[r2SCAN+U] YMnW2O8 [P-1, #2]: average volume per atom = 12.2 A^3/atom
[DFT (r2SCAN)] Ca3LaPd8 [R3m, #160]: La-site Vzz = 0.66 ×10²¹ V/m², EFG asymmetry parameter η at the La site = 0.00, size of the La NMR quadrupolar coupling CQ = 3.27 MHz, highest pure quadrupole resonance frequency of lanthanum = 0.701 MHz
[DFT (r2SCAN)] Ti3PtN [Imma, #74]: reflectance dip wavelength = 440 nm, reflectance R(λ_dip) = 44 %
[DFT (r2SCAN)] Ta5Nb4Pd2 [C2/m, #12]: Pd-site Vzz = 9.93 ×10²¹ V/m², EFG asymmetry parameter η at the Pd site = 0.25, size of the Pd NMR quadrupolar coupling CQ = 158 MHz, highest pure quadrupole resonance frequency of palladium = 47.0 MHz
[r2SCAN+U] Ni2Mn3Ti(PO4)6 [P1, #1]: E_f = -2.30 eV per atom
[DFT (r2SCAN)] Sr3Pt4Ge2 [C2/m, #12]: number of electrons in occupied 5d states per Pt atom = 9.2, band center ε_5d − EF of occupied Pt states = -3.21 eV, number of electrons in occupied 4s states per Ge atom = 1.6, band center ε_4s − EF of occupied Ge states = -9.01 eV, number of electrons in occupied 4p states per Ge atom = 3.2, band center ε_4p − EF of occupied Ge states = -3.43 eV
[DFT (r2SCAN)] V12RhPt3 [Pmmm, #47]: average partial charge on vanadium by Bader partitioning = 0.75 e, average partial charge on rhodium by Bader partitioning = -2.01 e, average partial charge on platinum by Bader partitioning = -2.31 e
[r2SCAN+rVV10] C14H13IN2PdS [P-1, #2]: distance between the nearest hydrogen and carbon atoms = 1.08 Å, shortest N–N bond length = 1.27 Å, distance between the nearest nitrogen and carbon atoms = 1.37 Å, shortest C–C bond length = 1.38 Å, distance between the nearest carbon and sulfur atoms = 1.78 Å, distance between the nearest nitrogen and palladium atoms = 1.99 Å
[r2SCAN+rVV10] C9H3F5O2 [P-1, #2]: shear modulus = 6.0 GPa, Young's modulus E = 15.7 GPa, Poisson ratio (ν) = 0.31, mass per unit volume = 2.02 g/cm3, bulk modulus (K) = 13.0 GPa, Ranganathan–Ostoja-Starzewski anisotropy index = 11
[DFT (r2SCAN)] GdFeCoSi2 [I-4m2]: Gd-site Vzz = -9.22 ×10²¹ V/m², EFG asymmetry parameter η at the Gd site = 0.00, size of the Gd NMR quadrupolar coupling CQ = 283 MHz, highest pure quadrupole resonance frequency of gadolinium = 142 MHz, Fe-site Vzz = 0.08 ×10²¹ V/m², EFG asymmetry parameter η at the Fe site = 0.00
[r2SCAN shifted to the HSE06 gap with spin–orbit coupling] Sr2PbBiP [P2_1/m, #11]: theoretical absorption onset relative to the band gap = 0.17 eV, direct absorption onset at α = 10 μm⁻¹ = 0.86 eV, optical absorption coefficient for vertical transitions at a wavelength of 589 nm = 37 per μm, ideal PCE at 0.5 μm absorber thickness (direct transitions only) = 4.0 %
[r2SCAN+U+rVV10] Tl3WI2Br6 [P-1]: energy separation to the next valence band of the same spin = 0.20 eV
[hybrid DFT (HSE06)] Cs2Li2NbTe4 [C222]: magnitude of the largest Nb magnetic moment within atomic spheres = 0.69 μ_B
[DFT (r2SCAN)] K2BiMoO4(PO4) [Ibca, #73]: E_f = -2.21 eV per atom
[DFT (r2SCAN)] Na6BaHg2 [P4/mmm, #123]: shortest Hg–Hg bond length = 3.00 Å, distance between the nearest sodium and mercury atoms = 3.17 Å, shortest Na–Na bond length = 3.43 Å, distance between the nearest barium and mercury atoms = 3.75 Å
[DFT (r2SCAN)] Y6Se3S2 [C2/m, #12]: volume-specific absorption cross-section σ_abs/V of a small sphere in H₂O (400–700 nm) = 40 μm²/μm³, volume-specific absorption cross-section σ_abs/V of a small sphere in H₂O (700–1350 nm) = 6.5 μm²/μm³